Computed values

crystal & symmetry & case & method & remark & A_iso(⁴³Ca) [MHz] & anisotropic ⁴³Ca hyperfine constant b (A∥ = a + 2b) [MHz] \\
\hline
monoclinic hafnium(IV) oxide & P2₁/c & Ca_Hf–Liᵢ center, charge 0, spin 1/2, about C1 symmetry, nucleus: Ca with 7 O at 2.21 to 2.41 Å and 1 Li at 2.34 Å, part of the defect, 2.36 Å from the atom with the most spin & PBEsol on HSE06 geometries & this charge is never the stable one; the isotropic part lacks core polarization & -0.76 & -1.43 \\